Simulation summary

Formula, Space group, Theory, Result
Y3Sc2Ge3, P63/mcm, r2SCAN, Y 4d electron count per atom (filled states) 2.0; Y 4d-band center vs. EF (occupied states) -1.73 eV; Sc 3d electron count per atom (filled states) 1.8; Sc 3d-band center vs. EF (occupied states) -1.75 eV; Ge 4s electron count per atom (filled states) 1.4; Ge 4s-band center vs. EF (occupied states) -8.46 eV
ScNiRuAl, Pmmm, r2SCAN, Al 3p electron count per atom (filled states) 2.3; Al 3p-band center vs. EF (occupied states) -3.33 eV
FrPbF3, R3c, r2SCAN, Pb 6s electron count per atom (filled states) 1.9; mean energy of the filled lead 6s states measured from the valence band edge -5.47 eV; Pb 6p electron count per atom (filled states) 0.7; mean energy of the filled lead 6p states measured from the valence band edge -4.26 eV; F 2p electron count per atom (filled states) 5.7; mean energy of the filled fluorine 2p states measured from the valence band edge -3.40 eV
Li2V6O13, C2/m, r²SCAN+U, V 3d electron count per atom (filled states) 3.0; V 3d-band center vs. EF (occupied states) -4.23 eV; O 2p electron count per atom (filled states) 4.9; O 2p-band center vs. EF (occupied states) -4.68 eV
Cm2Ni2Cu, Immm, r2SCAN, Cm 6d electron count per atom (filled states) 2.5; Cm 6d band centre vs. EF (occupied states) -2.46 eV; Cm 5f electron count per atom (filled states) 7.1; Cm 5f band centre vs. EF (occupied states) -3.43 eV; Ni 3d electron count per atom (filled states) 8.8; Ni 3d-band center vs. EF (occupied states) -1.88 eV
C12H12ClNO3, P-1, r²SCAN+rVV10, N 2p electron count per atom (filled states) 3.6; mean energy of the filled nitrogen 2p states measured from the valence band edge -6.40 eV; Cl 3p electron count per atom (filled states) 5.0; mean energy of the filled chlorine 3p states measured from the valence band edge -3.35 eV
Cs2CaMnI6, P-3m1, r²SCAN+U+rVV10, Cs 5p electron count per atom (filled states) 6.0; mean energy of the filled cesium 5p states measured from the valence band edge -7.73 eV; Mn 3d electron count per atom (filled states) 5.3; mean energy of the filled manganese 3d states measured from the valence band edge -3.78 eV; I 5p electron count per atom (filled states) 5.7; mean energy of the filled iodine 5p states measured from the valence band edge -1.50 eV
MnTi3Sn2(PO4)6, R3, r²SCAN+U, Sn 5p electron count per atom (filled states) 0.9; mean energy of the filled tin 5p states measured from the valence band edge -4.00 eV; P 3p electron count per atom (filled states) 1.0; mean energy of the filled phosphorus 3p states measured from the valence band edge -6.46 eV; O 2p electron count per atom (filled states) 5.0; mean energy of the filled oxygen 2p states measured from the valence band edge -4.25 eV